Computed values

According to PBEsol, harmonic, CsKTa2Se6 (space group Cm) (element: K) has a PBEsol frequency of the lowest zone-center optical mode (imaginary given as negative) of -23 1/cm, a PBEsol maximum zone-center phonon frequency without the nonanalytic term of 262 1/cm, a lowest cell-doubling zone-boundary phonon frequency from PBEsol (imaginary frequencies given as negative) of -20 1/cm, a most negative phonon frequency (PBEsol, 0 if no imaginary modes) of -23 1/cm and a highest phonon frequency calculated with PBEsol of 262 1/cm.
According to r2SCAN, Au6Na2Zn11 (space group R-3m, No. 166) has a volume of 16.8 Å³/atom.
According to r²SCAN+rVV10, BiCsSr (space group P-62m, No. 189) has a volume of 45.5 Å³/atom.
According to PBE, KSm2AuO5 (space group P4/mbm) (no spin) has an enthalpy of formation of -2.21 eV atom⁻¹.